With PBEsol on HSE06 geometries, we obtain for the Ti-Li pair (Ti_Ga–Li_Ga) in monoclinic gallia (charge +1, spin 1, on the Ga site with 4 O at a mean 1.84 Å and the Ga site with 6 O at a mean 2.00 Å, about C1 symmetry, nucleus: Li with 4 O at 1.84 to 1.95 Å, part of the defect, 1.93 Å from the atom with the most spin) a ⁷Li Fermi contact coupling A_iso of -1.96 MHz, an anisotropic ⁷Li hyperfine constant b (A∥ = a + 2b) of -0.87 MHz, an e²qQ/h for ⁷Li of 0.12 MHz and a local spin population from Voronoi analysis of -0.005 electrons.